DFT results

| Crystal | Space group | System | Theory | Result |
|---|---|---|---|---|
| Ta5AlSi2 | I4/mcm, no. 140 | germanium on the silicon site (Ge_Si), 25% Ge doping | r²SCAN | lattice constant a 6.618 Å; lattice constant c 11.92 Å; mean distance from the doped site to its 9 nearest neighbours 2.628 Å; change in volume per atom 0.759 % |
| CaMn2SnO6 | R3, no. 146 | gallium on the tin site (Ga_Sn), substitution level 1/4 | MS-PBEl | net spin moment of the cell 31 μB; largest spin moment on one atom 4.131 μB |